AFQMC on cohesion (with the RPA's size correction) predicts that trigonal SrMg$_{2}$P$_{2}$O$_{8}$ [P$\bar{3}$, trigonal] has an E$_{coh}$ (AFQMC) of 5.56 eV atom⁻¹ and a relative correlation contribution to the cohesive energy of 32 %.
AFQMC on cohesion (with the RPA's size correction) gives trigonal AlGeP [P3m1, trigonal] an E$_{coh}$ (AFQMC) of 4.18 eV atom⁻¹ and a relative correlation contribution to the cohesive energy of 41 %.
AFQMC on cohesion (with the RPA's size correction) predicts that hexagonal Sr$_{3}$AsP$_{2}$ [P$\bar{6}$2m, hexagonal] has an E$_{coh}$ (AFQMC) of 3.69 eV atom⁻¹ and a relative correlation contribution to the cohesive energy of 42 %.
AFQMC on cohesion (with the RPA's size correction) predicts that monoclinic silver platinum oxide AgPtO$_{2}$ [P2/m, monoclinic] has an E$_{coh}$ (AFQMC) of 3.992 eV atom⁻¹ and a relative correlation contribution to the cohesive energy of 64 %.
AFQMC on cohesion (with the RPA's size correction) gives monoclinic Sr$_{3}$Li$_{4}$Si$_{2}$N$_{6}$ [C2/m, monoclinic] an E$_{coh}$ (AFQMC) of 4.411 eV atom⁻¹ and a relative correlation contribution to the cohesive energy of 43 %.
AFQMC on cohesion (with the RPA's size correction) gives triclinic CsHPO$_{3}$F [P$\bar{1}$, triclinic] an E$_{coh}$ (AFQMC) of 4.54 eV atom⁻¹ and a relative correlation contribution to the cohesive energy of 37 %.
AFQMC on cohesion (with the RPA's size correction) predicts that monoclinic sodium bismuth oxide NaBiO$_{2}$ [C2/c, monoclinic] has an E$_{coh}$ (AFQMC) of 3.763 eV atom⁻¹ and a relative correlation contribution to the cohesive energy of 58 %.
AFQMC on cohesion (with the RPA's size correction) predicts that defect chalcopyrite Ga$_{2}$HgSe$_{4}$ has an E$_{coh}$ (AFQMC) of 3.02 eV atom⁻¹ and a relative correlation contribution to the cohesive energy of 47 %.